Calculated properties

At the B3LYP-D4/C-PCM with no outer waters level, the [Ga(C$_2$H$_3$O$_2$)(OH)(H$_2$O)$_4$]⁺ cation in water (octahedral, singlet, ligand bound by 1 carboxyl O; ligand, in any protonation state: acetate) shows a bond length from Ga to the ligand's carboxyl O of 1.957 Å, a bond length from Ga to hydroxide of 1.855 Å, a shortest bond length from Ga to water of 2.024 Å and a longest bond length from Ga to water of 2.087 Å.